Simulation summary

Cu$_2$ZnIn$_2$Se$_5$ (Cm); DFT (r2SCAN); mass per unit volume: 5.602 g cm⁻³; mean nearest-neighbour distance: 2.454 Å; a: 21.27 Å; b-axis length: 4.104 Å; c: 5.762 Å; β angle of the conventional unit cell: 105.7 deg
C$_7$Cl$_5$N (Pc); r2SCAN+D3(BJ); mean atomic volume: 18.2 Å³ per atom